gaseous SF3Br⁻, doublet, anion of: bromotrifluorosulfur | ωB97X-D3(BJ) | Hirshfeld charge of the sulfur atom: 0.23 e | least positive Hirshfeld partial charge among the fluorine atoms: -0.29 e | maximum Hirshfeld partial charge among the F atoms: -0.14 e | Hirshfeld charge of the bromine atom: -0.52 e | Hirshfeld ρ<sub>s</sub>(S): 0.48 | Hirshfeld spin population ρ<sub>spin</sub> of each F: 0.04
elementary step MoOCl* + * → MoO* + Cl* on Mo(321) | harmonic transition-state theory on optB88-vdW//rev-vdW-DF2 (remark: the same calculation in rev-vdW-DF2 missed its lab check on barriers) | log10(k<sub>1</sub>/s⁻¹), forward step, T = 200 °C: 11.1 | log10(k<sub>1</sub>/s⁻¹), forward step, T = 300 °C: 11.4 | log10(k<sub>1</sub>/s⁻¹), forward step, T = 400 °C: 11.5 | log10 of the backward rate constant in site⁻¹ s⁻¹ at 300 °C and unit coverages: 7.7
the reaction Ru(cyclo[CH2CHCHCHCHCH])(CO)3* → Ru(CO)3* + cyclo[CH2CHCHCHCHCH]* on Ru(0001) | optB88-vdW//rev-vdW-DF2 (remark: this method puts whole depositions too far uphill) | energy change of the surface reaction, each species adsorbed on its own: -1.04 eV
lone yttrium adatom on suspended monolayer 1H-MoSe<sub>2</sub> with a molybdenum monovacancy, at the preferred binding site | r2SCAN+rVV10 | normal distance to the central plane of the 2D layer: 0.00 Å | Bader effective charge of Y, positive for electron loss: 1.74 e | closest Y–Se distance: 2.74 Å | closest Y–Mo distance: 3.43 Å
zinc-blende SiGe in F-43m, interstitial C, an ordered alloy, net spin 0 μB at charge 0 and 1 μB at charge -1 | DD-r2SCAN (remark: such values missed their lab check) | full width at half maximum of the emission band at 0 K for electron capture at charge 0: 0.03 eV | photoluminescence linewidth at 0 K for recombination of a valence-band hole with the defect in charge state -1: 0.12 eV
an isolated pair of neutral Cu and Re atoms, lowest electronic state found, head-on collision, by centre-of-mass energy | scalar-relativistic PBE0 (remark: not checked against measurements) | internuclear separation at closest approach for E = 300 eV: 0.863 Å | internuclear separation at closest approach for E = 1000 eV: 0.652 Å | internuclear separation at closest approach for E = 3000 eV: 0.4777 Å
substitutional B on the Si sublattice at the Σ5 (210)/[001] STGB in fluorite NiSi<sub>2</sub>, solute on a boundary-plane Si site, areal density one per 1.30 nm² | r²SCAN (remark: not checked against measurements) | ΔE<sub>seg</sub> from a substitutional site in bulk NiSi<sub>2</sub> (negative = attractive): -0.39 eV
an O vacancy near the interface of SiO2 on the polar faces of 4H-SiC, 3.8 Å into the amorphous SiO2 from interface 2, the C face, (000-1), of 4H-SiC against SiO2, at a site bonded to 2 Si | r²SCAN (remark: one site in one model; the same calculation in HSE06 missed its lab check) | effective correlation energy U_eff at charge state +1: -1.22 eV
tetragonal (P42/nmc) ZrO2 with Ga on 12.5% of the cation sites and Nb on 12.5% of the cation sites, stress-free, one quasi-random Zr24Ga4Nb4O64 cell | PBEsol (remark: not checked against measurements; the tetragonal cell is distorted, and is tetragonal only on average) | smallest pseudocubic lattice constant: 5.028 Å | intermediate pseudocubic lattice constant: 5.031 Å | long-axis lattice parameter of the pseudocubic cell: 5.227 Å
otherwise H-covered Si(110), reaction SiCl2(g) → SiCl2* (addition to dangling bonds; the Si atom bridges the two sites) at two bonded surface atoms (bare Si and bare Si), 1.25 nm² cell | r2SCAN+rVV10 | zero-point vibrational energy (ZPVE) correction to the reaction energy of the product relative to the separated reactants: 0.08 eV
oxygen vacancy in amorphous In<sub>2</sub>O<sub>3</sub>, structure 7, 180 atoms per cell | HSE06 (relaxed in HSE06) (remark: a learned potential made the glass; not checked against measurements; the RPA puts such levels lower in energy) | E<sub>CBM</sub> − ε(+2/0), each charge state in its own ground-state site: -0.34 eV
CuAl2 in I4/mcm, randomly placed Cu vacancies, 2.9 per 100 lattice sites, or 9% of the Cu sites | PBEsol | crystallographic density D<sub>x</sub>: 4.34 g/cm^3 | ΔV/V<sub>0</sub> vs. the defect-free crystal with equal site count (uncertainty ≥ 0.5 percentage points): -1.3 %
gas-phase reaction [Mo(NEtMe)4]2 → 2 Mo(NEtMe)4 | ωB97M(2)//PBE0-D3(BJ) (remark: not checked against measurements; the dimer is a loose pair) | 298 K dissociation enthalpy: 27.8 kJ/mol
gaseous TaF5(SMe2) | PBE0-D3(BJ) | shortest Ta–F bond distance between the central atom and a ligand: 1.849 Å | largest Ta-F separation between central Ta and a ligand F: 1.890 Å | distance from the central Ta to the ligand S atom: 2.716 Å | intrinsic atomic orbital charge on the central Ta: 2.14 e | net Bader charge on the Ta center: 3.22 e
gaseous Si2HCl5⁺, doublet, cation of: pentachlorodisilane | ωB97X-D3(BJ) | bond distance d(Si–Cl): 1.983 Å | bond distance d(Si–H): 1.470 Å | internuclear separation R(Si–Si): 2.617 Å
wurtzite CoO(0001) with 5.7 bridging OH per nm² (a model of native cobalt oxide), reaction C6H6N* + H2 → aniline + H* at a full inhibitor layer of aniline (bound by aniline + OH* → C6H6N* + H2O; 3.6 per nm²), 1.40 nm² slab cell, gas phase at 10 Pa | transition-state theory on optB88-vdW//r2SCAN+rVV10 (remark: r2SCAN+rVV10 missed its lab check on layers' densities and losses; the reference surface relaxed to a lower form; the surface rearranged as it relaxed; this method nearly closes the oxide's gap) | log10 of the back-reaction rate constant in s⁻¹ at 250 °C: 9.5 | Arrhenius activation energy for desorption of the gaseous product at 250 °C: 0.82 eV | log10 of the desorption rate constant of the gaseous product in s⁻¹ at 250 °C: 10.1 | log10 of the reaction probability at 250 °C: -6.8
monoclinic HfO2(001) on amorphous SiO2, Hf atom (bonded to 8 O at 2.02 to 2.52 Å; 2.3 Å from the defect's centre; 1.1 Å into the monoclinic HfO2 from the interface) at an O vacancy (charge +2; 1.8 Å into the monoclinic HfO2 from the interface) in a stack | HSE06 ΔSCF (remark: atoms' shifts narrowly missed their lab check; one small model of the interface; atoms move off their sites; the frozen core made Hf's shifts 21% too large in test molecules) | ΔE<sub>B</sub>(Hf 4f) relative to the average inside defect-free monoclinic HfO<sub>2</sub>: 1.59 eV
eta2-CuAl, orientation-averaged, single crystal, diffuse surface scattering (p = 0) | RPBE + a Boltzmann size-effect model (remark: not checked against measurements; its bulk resistivity comes from a calculation that missed its lab check) | resistivity of a 5 nm wide square wire at 295 K: 31.2 uOhm cm | resistivity of a 10 nm wide square wire at 295 K: 18.4 uOhm cm | resistivity of a 20 nm wide square wire at 295 K: 11.9 uOhm cm | resistivity of a 50 nm wide square wire at 295 K: 7.93 uOhm cm
gas-phase dissociative electron attachment e⁻ + SbMe2(NCO) → SbMe2 + NCO⁻ | ωB97M-V//ωB97X-D3(BJ) (remark: not checked against measurements) | 0 K thermochemical limit for the reaction: 0.01 eV
amorphous In-Ga-Zn oxide (In:Ga:Zn = 3:1:2), O atom (bonded to 2 In and 2 Ga; 3.55 Å from the defect) at an O vacancy (charge +2; the missing O was bonded to 1 In, 1 Ga and 2 Zn; nearest metals Zn at 2.6 Å, Zn at 2.9 Å, Ga at 3.1 Å, In at 3.1 Å and In at 3.4 Å) | HSE06 on r2SCAN geometries (remark: such values missed their lab check; a learned potential made the glass; includes a lasting rearrangement of the glass) | ¹⁷O quadrupolar coupling constant C_Q: 3.31 MHz
reactant complex of the gas-phase reaction Hf(CH3O)3Cp + cyclo[OSiH2OSiH2] → Hf(OSiH2OSiH2OCH3)(CH3O)2Cp, singlet; second reactant: a molecular model of a siloxane ring of two Si; surface modeled: silica | ωB97X-D3(BJ) | d(Si–O) for the bond formed by the reaction: 1.84 Å | Mayer bond order (MBO) of the Si–O bond created during the reaction: 0.61
wurtzite AlN in P63mc, O on N's site next to a vacancy of N, charge +1, spin 1/2, about Cs symmetry, nucleus: Al with 3 N at 1.87 to 1.90 Å, 3.1 Å from the atom with the most spin, mean of 2 alike | PBEsol on HSE06 geometries (remark: the isotropic part lacks core polarization) | a<sub>iso</sub>(²⁷Al): 140 MHz | ²⁷Al dipolar hyperfine coupling b (A<sub>∥</sub> = a<sub>iso</sub> + 2b): 11.4 MHz
bare (001) surface of C54-TiSi<sub>2</sub>, surface Ti atom (bonded to 8 Si, and to F of the adsorbate; 0.1 Å above the adsorbate-free surface's top heavy atom; one of 2 alike) beside reacted F2 (split into 2 × F (on Ti)), at a coverage of 0.64/nm² | r2SCAN on r2SCAN+rVV10 geometries (remark: the thin slab distorts; the surface is metastable, as it has a lower form; other products may be lower) | Ti Bader charge (ground state): 1.50 e | Bader charge of Ti with the core hole (hole charge included): 1.09 e
a single Cu adatom on W(110) with Mo in a quarter of its top layer | r2SCAN+rVV10 (remark: this method missed its lab check on metal adatoms; the added element's arrangement is assumed) | atomic adsorption energy with respect to the isolated atom (negative means binding): -3.924 eV